compound  space group  system  functional  remark  result  observed
AcNiC2(010) surface  Pmc21  non-spin-polarized  r2SCAN meta-GGA  -  surface energy γ 1.12 J/m^2  -
Be2NiAl2GeO8  P21/m  -  r2SCAN+U  -  mean atomic volume 8.6 Å3/atom  -
MoRu7  P-6m2  (0001) surface  the study of adsorption in the RPA (on RPBE's orbitals and structures)  -  RPA energy of atop CO relative to its most stable non-atop site -0.09 eV  -
Ba6Ca2As2Te5  R-3m  -  r2SCAN+rVV10  -  net spin moment 0.00 Bohr magnetons per atom  -
ordered Sn0.25Ge0.5Si0.25  I-42d  temperature: 300, doping: 20  r2SCAN meta-GGA  -  complexity factor Nv*K* at an electron doping level of 10²⁰ cm⁻³ and T = 300 K 11.4; best-to-worst-axis S²σ ratio at 300 K, at the electron concentration that maximises the best-axis S²σ 1.5; complexity factor Nv*K* at a hole doping level of 10²⁰ cm⁻³ and T = 300 K 2.8; p-type power factor anisotropy at 300 K (best-axis peak over worst-axis value at the same doping) 1.1  -
La3O3(O2)2  P21/m  -  r2SCAN meta-GGA  -  E_form -2.77 eV/atom  -
BaZn15S16  Pm  -  r2SCANh  -  crystallographic density Dx 4.12 g/cm³  -
MoSi(110) surface  P4/nmm  -  r2SCAN meta-GGA  -  work function φ 4.50 eV  -
delafossite CuAlO2  R-3m  -  DD-RSH-CAM with spin-orbit coupling  -  calculated Eg^dir − Eg (DD-RSH-CAM) 0.89 eV  -
RbSrBi  P4/nmm  -  r2SCAN+rVV10  -  E_form -0.86 eV/atom  -
Zr5TiMo12O47Se  Cm  -  r2SCAN+rVV10  -  E_form -2.47 eV/atom  -
Cu2B3N3I2  P321  -  r2SCAN meta-GGA  -  E_form -0.89 eV/atom  -
Lu2Hf3  P2/m  -  r2SCAN meta-GGA  the magnetic order is undecided  maximum local magnetic moment 0.30 μB; magnetic polarization J 0.08 T; abs((N_↑ − N_↓)/(N_↑ + N_↓)) at EF 4 %; lowest energy among non-FM spin configurations, referenced to FM 0.0 meV per magnetic atom  -
RhIr3Si2  P21/m  -  r2SCAN meta-GGA  -  mean atomic volume 13.4 Å3/atom  -
AgCuF3  Pnma  -  r2SCAN meta-GGA  -  crystallographic density Dx 6.08 g/cm³; E_hull (compound itself excluded from the hull) -4 meV atom⁻¹; E_coh per atom 3.44 eV/atom  -
BaYHO2  P4/mmm  -  r2SCAN meta-GGA  -  E_form -2.59 eV/atom  -
Nb2NSe2  P63mc  -  r2SCAN+rVV10  -  net spin moment 0.00 Bohr magnetons per atom  -
Ir2FeAl  Fm-3m  -  r2SCAN meta-GGA  -  net spin moment 1.14 Bohr magnetons per atom  -
FeTiN2  P4/mmm  neutral vacant N site (Va_N)  r2SCAN meta-GGA  -  total magnetic moment difference (cell with one vacancy minus perfect cell) 0.24 μB  -
Hf3In2N2  R-3m  -  r2SCAN meta-GGA  -  net spin moment 0.00 Bohr magnetons per atom  -
Ag2ZnGeS4  Pc  -  HSE06 with spin-orbit coupling  -  calculated Eg 2.28 eV  Ag2ZnGeS4 (tetragonal, I-42m): band gap 2.5 eV
WAl3(001) surface  C2/m  slab: large  RPBE  -  CO adsorption energy (RPBE) -0.72 eV  -
NaAc3CdO6  R-3c  -  r2SCAN meta-GGA  -  crystallographic density Dx 8.94 g/cm³; E_hull (compound itself excluded from the hull) 28 meV atom⁻¹; E_coh per atom 5.56 eV/atom  -
ThGeO(105) surface  I41/amd  -  r2SCAN meta-GGA  on (105), N next to Th, H to Ge and Th  r2SCAN NH3* dissociation barrier 0.77 eV; r2SCAN transition-state energy for NH3 dissociation -0.28 eV  -